Compound	Symmetry	Functional	Result
Mn₅Mo₂WB₂	P4/mbm	r2SCAN meta-GGA	5d orbital population per W atom (occupied states) 5.0; barycentre of the filled part of the W 5d band referenced to the Fermi energy -3.07 eV; 4d orbital population per Mo atom (occupied states) 5.2; barycentre of the filled part of the Mo 4d band referenced to the Fermi energy -2.63 eV; 3d orbital population per Mn atom (occupied states) 5.7; barycentre of the filled part of the Mn 3d band referenced to the Fermi energy -2.51 eV
MgPbAg₂Cl₆	R3	r2SCAN+rVV10	shortest Mg–Cl bond length 2.50 angstrom; shortest Ag–Cl bond length 2.64 angstrom; shortest Pb–Cl bond length 2.83 angstrom